Q: What does ωB97X-D3(BJ) give for the transition state for the gas-phase silylation reaction SiBr4 + SiH4 → SiH3SiBr3 + HBr (singlet pathway)?
A: The r_Si–Br (breaking bond) is 2.74 Å, the Mayer bond order for the Si-Br bond being cleaved is 0.53, the r_H–Si (breaking bond) is 1.74 Å, the Mayer bond order for the H-Si bond being cleaved is 0.32, the incipient Si–Si bond length is 2.60 Å and the Mayer bond order of the nascent Si–Si bond is 0.51.

Task: estimate the B3LYP-D4/C-PCM result for the transition state in the aqueous cleavage of the Si-Br bond of SiH(SiH3)2-Br (a cluster model of silicon after a halogen's etch) by HF (3 further explicit waters, etchant at 1 mol/L, direct path with no adduct; at this point: Si-F forms, Si-Br breaks and 2 H transfers).
Answer: Si–Br distance to the leaving group 2.403 Å, absolute value of the imaginary frequency 165 cm^-1, silicon–fluorine separation along the forming bond 2.351 Å and bond angle between the attacking and departing groups 176 degrees

Q: What does ωB97X-D3(BJ) give for the gas-phase ligand-exchange TS for BBr3 + Si2H6 → BHBr2 + SiH3SiH2Br (singlet pathway)?
A: The interatomic distance R(Si-Br) of the incipient bond is 2.54 Å and the MBO of the forming Si–Br bond is 0.56.

Task: estimate the ωB97X-D3(BJ) result for gaseous SiBr2I⁺ (singlet, cation of: dibromoiodosilyl radical).
Answer: Si–Br interatomic distance (central atom to ligand) 2.109 Å, Si–I separation 2.302 Å, angle between two Si–Br bonds 118 degrees and Br–Si–I angle 121 degrees

Q: What does ωB97X-D3(BJ) give for gaseous SiBrI3 (name: bromotriiodosilane)?
A: The Si–Br separation is 2.192 Å, the Si–I interatomic distance (central atom to ligand) is 2.395 Å, the Br–Si–I angle is 109 degrees and the angle between two Si–I bonds is 110 degrees.

Q: What does ωB97X-D3(BJ) give for gaseous SiBr2I2 (name: dibromodiiodosilane)?
A: The Si–Br interatomic distance (central atom to ligand) is 2.189 Å, the Si–I interatomic distance (central atom to ligand) is 2.393 Å, the angle between two Si–Br bonds is 109 degrees, the Br–Si–I angle is 109 degrees and the angle between two Si–I bonds is 110 degrees.

Task: estimate the ωB97X-D3(BJ) result for the gas-phase abstraction SiBr4 + SiCl3 → SiBr3 + SiBrCl3.
Answer: Si–Br internuclear separation for the new bond in the second-listed product 2.18 Å, Mayer bond index for the Si-Br bond formed in the second product 1.25 and q(Si) (Hirshfeld, second product) 0.32 e

Q: What does ωB97X-D3(BJ) give for the gas-phase ligand-exchange TS for SiBr4 + AlH3 → SiHBr3 + AlH2Br (2-step reaction in the singlet state, step 2)?
A: The Si–Br distance (bond broken in the reaction) is 2.54 Å, the Mayer bond order of the reaction's scissile Si–Br bond is 0.62, the Al–H distance (bond broken in the reaction) is 1.72 Å, the Mayer bond order of the reaction's scissile Al–H bond is 0.35, the r(Si–H) for the bond made in the reaction is 1.58 Å and the Si-H Mayer bond order (bond formed by the reaction) is 0.58.

Q: What does ωB97X-D3(BJ) give for the gas-phase ligand-exchange TS for TaBr5 + SiH2Cl2 → TaHBr4 + SiHBrCl2 (singlet pathway)?
A: The interatomic distance R(Si-Br) of the incipient bond is 2.41 Å and the MBO of the forming Si–Br bond is 0.77.